DFT results

a learned potential, which relaxed it where DFT didn't run on Cr2OBr2 (space group #70) finished: MLIP equilibrium volume V0 = 19.67 Å³/atom, formation energy of the structure optimised solely with a machine-learnt potential = -1.271 eV per atom, MLIP E_hull (MLIP-relaxed structure) = 90 meV/atom